Computed values

At the rev-vdW-DF2 level, SiF3/Mo(321) (remark: this method missed its lab check) shows a formation energy referenced to gas-phase HF, SiH4 and H2 of -5.32 eV.

According to r2SCAN-D4//rev-vdW-DF2, the sublimation Ga2(C8H14BO)2(tBu)4(s) → Ga2(C8H14BO)2(tBu)4(g) (C8H14BO has SMILES [O-]B1C2CCCC1CCC2) (molecular crystal, space group P1, 1 formula unit per primitive cell) (remark: the same calculation in rev-vdW-DF2 missed its lab check on differences between like compounds) has a vibrationless sublimation energy Δ_subE at 0 K of 164.0 kJ/mol, an approximate solid-to-gas enthalpy change at 298 K (static energy change − 2RT) of 159.1 kJ/mol and a change in D4 dispersion energy on sublimation (static, gas minus crystal) of 120.1 kJ/mol.

According to DFT-HSE06, wurtzite AlN co-doped with Zn (25% of cation sites) and Ge (25% of cation sites) (no applied stress, one SQS realization with cell contents Al24Zn12Ge12N48) has an ε_11^S (static, ⊥ c) of 9.04 and a static k value along c at fixed strain of 10.01.

At the RPA@PBEsol//r2SCAN+rVV10 level, atomic O adsorbed on bare cubic TaN(100), distorted (surface coverage 0.65 /nm²) (remark: not checked against measurements; the RPA's k-mesh may be too coarse; distant slab atoms move, so it may depend on the cell's size; the thin slab distorts; the surface is metastable, as it has a lower form; a bond of the surface opens) shows a ΔE_ads (negative means binding) of -5.85 eV.